Simulation summary

| compound | space group | case | functional | remark | result |
|---|---|---|---|---|---|
| FeIr3Rh | Cm | - | PBEsol+DMFT | not the ground state | largest lasting moment of a d shell in the paramagnet 1.912 μB; largest instantaneous moment of a d shell 2.466 μB; mass enhancement of the quasiparticles 2.529 |
| Fe2Pd3Ag | P4/mmm | - | PBEsol+DMFT | - | largest lasting moment of a d shell in the paramagnet 2.853 μB; largest instantaneous moment of a d shell 2.979 μB |
| RhCo2Al3 | P4/mmm | - | PBEsol+DMFT | - | largest lasting moment of a d shell in the paramagnet 0.196 μB; largest instantaneous moment of a d shell 1.337 μB; mass enhancement of the quasiparticles 1.449 |
| MnC2N2SeS | Cm | - | PBEsol+DMFT | not the ground state | largest lasting moment of a d shell in the paramagnet 4.752 μB; largest instantaneous moment of a d shell 4.778 μB |
| CoPdNi4 | P3m1 | - | PBEsol+DMFT | - | largest lasting moment of a d shell in the paramagnet 1.274 μB; largest instantaneous moment of a d shell 1.778 μB; mass enhancement of the quasiparticles 2.653 |
| CoGe | Pnma | on the lattice of CoSi | PBEsol+DMFT | - | largest lasting moment of a d shell in the paramagnet 0.190 μB; largest instantaneous moment of a d shell 1.338 μB; mass enhancement of the quasiparticles 1.443 |
| Hf2ZrVN4 | Pmmm | on the lattice of Hf2ZrTiN4 | PBEsol+DMFT | - | largest lasting moment of a d shell in the paramagnet 2.174 μB; largest instantaneous moment of a d shell 2.547 μB |
| YTiO | P4/nmm | lattice fixed to that of ScTiO | PBEsol+DMFT | - | largest lasting moment of a d shell in the paramagnet 0.292 μB; largest instantaneous moment of a d shell 1.656 μB; mass enhancement of the quasiparticles 1.257 |
| HfTiSi | P-62m | - | PBEsol+DMFT | - | largest lasting moment of a d shell in the paramagnet 0.083 μB; largest instantaneous moment of a d shell 1.627 μB; mass enhancement of the quasiparticles 1.102 |
| Ti3Zn2Cd | Cmmm | - | PBEsol+DMFT | - | largest lasting moment of a d shell in the paramagnet 0.583 μB; largest instantaneous moment of a d shell 1.808 μB; mass enhancement of the quasiparticles 1.608 |
| Mo2CuAl | P4/mmm | - | PBEsol+DMFT | - | largest lasting moment of a d shell in the paramagnet 0.091 μB; largest instantaneous moment of a d shell 1.739 μB; mass enhancement of the quasiparticles 1.108 |
| WNi3 | P63/mmc | - | PBEsol+DMFT | - | largest lasting moment of a d shell in the paramagnet 0.059 μB; largest instantaneous moment of a d shell 1.056 μB; mass enhancement of the quasiparticles 1.192 |